Calculated properties

MnCoPt (P-3m1, No. 164) by r2SCAN → mass density 12.29 g/cc, signed distance to the hull of all other phases (positive above) 242 meV atom⁻¹, E_coh per atom 4.81 eV atom⁻¹, DOS at EF 0.60 per eV per atom
MnGeTeO6 (P42nm, No. 102) by r2SCAN+U+rVV10 → mass density 6.04 g/cc, signed distance to the hull of all other phases (positive above) 65 meV atom⁻¹, DOS at EF 0.09 per eV per atom
BiNbSbSe6 (P-1, No. 2) by r2SCAN+rVV10 → mass density 6.27 g/cc, signed distance to the hull of all other phases (positive above) 41 meV atom⁻¹, E_coh per atom 3.66 eV atom⁻¹
Mn2Ni3Ga (C2/m, No. 12) by OFR2 → mass density 8.52 g/cc, DOS at EF 0.39 per eV per atom
Ta3Pt5Sb5 (C2, No. 5) by r2SCAN → mass density 11.83 g/cc, signed distance to the hull of all other phases (positive above) 57 meV atom⁻¹, E_coh per atom 5.49 eV atom⁻¹
NdTiTe3 (C2/m, No. 12) by HSE06+D3 → mass density 6.98 g/cc
Cu2AsF (P21, No. 4) by r2SCAN+rVV10 → mass density 6.67 g/cc, signed distance to the hull of all other phases (positive above) 40 meV atom⁻¹, E_coh per atom 3.78 eV atom⁻¹, DOS at EF 0.22 per eV per atom
CuO (R-3c) by r2SCAN+U+rVV10 → mass density 5.20 g/cc; vs expt.: CuO (monoclinic, C2/c): density 6.4 g/cm³ (298 K)
BaBeB4O8 (P21, No. 4) by r2SCAN → mass density 4.18 g/cc, signed distance to the hull of all other phases (positive above) 27 meV atom⁻¹, E_coh per atom 6.57 eV atom⁻¹
NiAu4S3 (C2/m) by r2SCAN+rVV10 → mass density 7.87 g/cc, signed distance to the hull of all other phases (positive above) 138 meV atom⁻¹, E_coh per atom 3.73 eV atom⁻¹
Sc3CoPd4SbTe3 (R3m, No. 160) by r2SCAN → mass density 7.21 g/cc, signed distance to the hull of all other phases (positive above) 187 meV atom⁻¹, E_coh per atom 4.34 eV atom⁻¹, DOS at EF 0.19 per eV per atom
BaNi2HfO6 (Pmma) by r2SCAN+U → mass density 7.24 g/cc, signed distance to the hull of all other phases (positive above) 88 meV atom⁻¹, DOS at EF 0.19 per eV per atom
InVO3 (Ibca, No. 73) by r2SCAN+U → mass density 6.04 g/cc, signed distance to the hull of all other phases (positive above) 41 meV atom⁻¹
Nd6Fe2Ga (Immm, No. 71) by r2SCAN → mass density 6.91 g/cc, signed distance to the hull of all other phases (positive above) 107 meV atom⁻¹, DOS at EF 0.92 per eV per atom
EuTiCr3As5 (P63mc, No. 186) by r2SCAN → mass density 6.49 g/cc, signed distance to the hull of all other phases (positive above) 13 meV atom⁻¹, E_coh per atom 3.89 eV atom⁻¹, DOS at EF 0.25 per eV per atom
CaSiO3 (C2/c, No. 15) by r2SCAN → mass density 3.09 g/cc, signed distance to the hull of all other phases (positive above) 41 meV atom⁻¹, E_coh per atom 6.29 eV atom⁻¹; vs expt.: CaSiO3 (wollastonite, triclinic, P-1): density 2.915 g/cm³